Simulation summary

Task: estimate the r²SCAN result for orthorhombic HfZrLiCuSn4 (Pmm2, No. 25).
Answer: density of states within about 0.2 eV of the Fermi level 0.453 states/eV per atom

Task: estimate the optB88-vdW result for delta-tantalum nitride (Fm-3m, No. 225) (at a pressure of 7.5 GPa).
Answer: density of states within about 0.2 eV of the Fermi level 0.415 states/eV per atom and mean Fermi velocity 9.816 10⁵ m/s

Task: estimate the LDA result for rhombohedral LaScRu2O6 (R3, No. 146).
Answer: density of states within about 0.2 eV of the Fermi level 0.771 states/eV per atom, spin polarisation near the Fermi level -27.10 % and largest spin moment on one atom 0.468 μB

Task: estimate the GFN1-xTB (tight binding) result for hexagonal titanium disulfide (P63/mmc, No. 194) (remark: doubtful: it relaxed to a cell whose proportions differ from the given one's by over 8%).
Answer: density of states within about 0.2 eV of the Fermi level 1.321 states/eV per atom

Task: estimate the HSE06 result for rhombohedral ordered CoGa0.75Al0.25 (R-3m, No. 166) (at a pressure of 3 GPa).
Answer: density of states within about 0.2 eV of the Fermi level 0.247 states/eV per atom

Q: What does HLE17 give for cubic KReF6 (Fm-3m, No. 225) (under uniaxial strain of +3% in the [110] direction) (remark: doubtful: the average over energy may be far from the value at the Fermi level itself, and can even change the other way)?
A: The density of states within about 0.2 eV of the Fermi level is 1.035 states/eV per atom.

Task: estimate the PBEsol result for trigonal Au7Mn2 (P-31m, No. 162) (remark: not the ground state).
Answer: density of states within about 0.2 eV of the Fermi level 0.453 states/eV per atom, spin polarisation near the Fermi level -38.98 % and largest spin moment on one atom 3.937 μB

Q: What does HSEsol give for trigonal MoCr3Al2C2 (P3m1, No. 156) (+1% biaxial strain in (10-10), no Poisson relaxation)?
A: The density of states within about 0.2 eV of the Fermi level is 0.343 states/eV per atom, the energy relative to the unstrained cell is 3.765 meV/atom and the mean in-plane stress, positive in tension is 5.393 GPa.

Q: What does HSE12s+SOC give for Y2Pt2In (P4/mbm) (+1.5% biaxial strain in the (001) plane) (remark: doubtful)?
A: The density of states within about 0.2 eV of the Fermi level is 0.422 states/eV per atom.

Q: What does PBEsol give for La4InSnGe4 (P4/m) (remark: doubtful)?
A: The density of states within about 0.2 eV of the Fermi level is 0.458 states/eV per atom.

Q: What does r²SCAN give for monoclinic RhLiZnGa (Pm, No. 6) (+2.25% strain along the [001] axis, no transverse cell relaxation)?
A: The density of states within about 0.2 eV of the Fermi level is 0.269 states/eV per atom, the energy relative to the unstrained cell is 3.451 meV/atom and the uniaxial stress, positive in tension is 3.639 GPa.

Q: What does PBEsol give for tetragonal Sr2Pd3Sb4 (P-4m2, No. 115)?
A: The density of states within about 0.2 eV of the Fermi level is 0.396 states/eV per atom.

Q: What does r²SCAN-L give for tetragonal AgInGa5 (P4/mmm, No. 123)?
A: The density of states within about 0.2 eV of the Fermi level is 0.394 states/eV per atom.

Q: What does MS0 give for CaPd2SiP (I4mm) (+1% uniaxial strain along [100])?
A: The density of states within about 0.2 eV of the Fermi level is 0.414 states/eV per atom.

Q: What does WC give for tetragonal ZrPt4Au4 (I4/mmm, No. 139)?
A: The density of states within about 0.2 eV of the Fermi level is 0.280 states/eV per atom.

Task: estimate the r²SCAN result for hexagonal TaMoC2 (P-6m2, No. 187) ([0001], [11-20] shear strain component = +2.25%).
Answer: density of states within about 0.2 eV of the Fermi level 0.502 states/eV per atom, mean Fermi velocity 3.757 10⁵ m/s, energy relative to the unstrained cell 2.722 meV/atom and shear stress 3.546 GPa